| crystal | space group | system | theory | rough share of the projected density of states at the Fermi level (on Sc) [%] | rough share of the projected density of states at the Fermi level (on Al) [%] | rough share of the projected density of states at the Fermi level (on Mo) [%] |
|---|---|---|---|---|---|---|
| Al3Sc | Pm-3m, no. 221 | randomly placed Mo atoms on Sc sites, 2.9 per 100 lattice sites, or 12% of the Sc sites | r2SCAN on PBEsol geometries | 52 | 26 | 22 |